First-principles data

According to HISS, fluorine substituting for oxygen in amorphous InGaZnO4 with a low density of 4.75 g/cm³ (O site with initial bond lengths O–Ga = 1.84 and 2.02 Å, O–In = 2.25 Å, O–Zn = 2.35 Å) (remark: a learned potential made the glass; not checked against measurements; one site in one model; includes a lasting rearrangement of the glass) has an Ec − ε(+/−) of -0.29 eV.